Within r²SCAN, LiMnZr2F11 (C2/m) is found to have a maximum local spin moment of 4.640 μ_B.
AsI3 (R-3) was studied in PBE0, where its calculated minimum direct band gap equals 3.572 eV.